Within optB86b-vdW, orthorhombic Sn1 Te7 Y2 [Cmmm] is found to have a volume of 31 Å^3/atom.
orthorhombic Ca1 Na2 Nb2 O8 Ta2 [Pbcm] was studied in r²SCAN, where its volume equals 12 Å^3/atom.